{"compound": "Rh3NiNd2Ge4", "space_group": "P-4m2", "method": "r2SCAN meta-GGA", "formation energy [eV/atom]": -0.88}
{"compound": "Mo2Tm2O7", "space_group": "I41/a", "method": "r²SCAN+U", "formation energy [eV/atom]": -3.00}
{"compound": "Ru3Ag2Te7", "space_group": "Pmn21", "method": "r2SCAN meta-GGA", "formation energy [eV/atom]": -0.25}
{"compound": "Sc4Sb3Se", "space_group": "Cmmm", "method": "r2SCAN meta-GGA", "formation energy [eV/atom]": -1.29}